First-principles data

PtBe3 [I4/mmm] by r²SCAN -> bulk modulus 180 GPa
rhombohedral Si9Tl [R-3m] by r²SCAN+rVV10 -> bulk modulus 85 GPa
NaBa14GdNi16O32 [Pm] by r²SCAN+U -> bulk modulus 68 GPa
hexagonal Al6ScZr7 [P-6m2] by r²SCAN -> bulk modulus 109 GPa